| Compound | Space group | System | observed | Theory | Result |
|---|---|---|---|---|---|
| iron dinitride | Pnnm | - | - | DFT (r2SCAN) | density 5.77 g/cm³; energy above competing phases 262 meV/atom; cohesive energy 4.58 eV/atom; states at Fermi level 0.22 per eV per atom |
| lithium strontium vanadate | Fdd2 | - | - | DFT (r2SCAN) | density 3.85 g/cm³; energy above competing phases 92 meV/atom; cohesive energy 5.59 eV/atom |
| PrMgAl | P-62m | - | - | DFT (PBE) | density 4.11 g/cm³; energy above competing phases -1 meV/atom; states at Fermi level 0.25 per eV per atom |
| CuPN2 | Pna21 | - | - | DFT (r2SCAN) | density 5.28 g/cm³; energy above competing phases 37 meV/atom; cohesive energy 4.46 eV/atom |
| Li2MnSnSe4 | Pmn2_1 | - | Li2MnSnSe4 (orthorhombic): density = 4.126 g/cm³ (X-ray density) | DFT (r2SCAN) | density 4.10 g/cm³; energy above competing phases -5 meV/atom; cohesive energy 3.44 eV/atom |
| LaIr5 | P6/mmm | - | - | DFT (r2SCAN) | density 17.11 g/cm³; energy above competing phases 81 meV/atom; cohesive energy 6.90 eV/atom; states at Fermi level 1.24 per eV per atom |
| Li6YSb3 | R-3m | - | - | r2SCAN+rVV10 | density 4.21 g/cm³; energy above competing phases 4 meV/atom; cohesive energy 3.12 eV/atom |
| arsenopyrite iron arsenic sulfide | - | - | density = 6.1 g/cm³ (arsenopyrite, 298 K) | DFT (r2SCAN) | density 6.34 g/cm³; energy above competing phases 5 meV/atom; cohesive energy 3.86 eV/atom |
| Cs2MnF5 | P4/mmm | - | - | DFT (r2SCAN) | density 3.98 g/cm³; energy above competing phases -29 meV/atom; cohesive energy 4.16 eV/atom |
| KCaScF6 | Imma | spin-unpolarized | - | DFT (r2SCAN) | density 2.25 g/cm³; cohesive energy 5.31 eV/atom |
| Na2(OH)2·3H2O | P2 | - | - | r2SCAN+rVV10 | density 1.74 g/cm³; energy above competing phases 34 meV/atom; cohesive energy 3.57 eV/atom |
| Pb2ZnF6 | Cmce | - | - | r2SCAN+rVV10 | density 8.16 g/cm³; energy above competing phases -15 meV/atom; cohesive energy 4.08 eV/atom |
| Rb2SmScTe4 | R-3m | - | - | r2SCAN+rVV10 | density 5.04 g/cm³ |
| Li3Mg2Fe2N4 | C2 | - | - | r2SCAN+rVV10 | density 3.55 g/cm³; energy above competing phases 131 meV/atom; cohesive energy 3.91 eV/atom |
| cubic Mn2RuSn | F-43m | - | - | DFT (r2SCAN) | density 8.86 g/cm³; cohesive energy 4.13 eV/atom; states at Fermi level 0.73 per eV per atom |
| Cr2O4F | C2/c | - | - | DFT (PBE) | density 3.27 g/cm³; energy above competing phases -37 meV/atom; cohesive energy 5.12 eV/atom |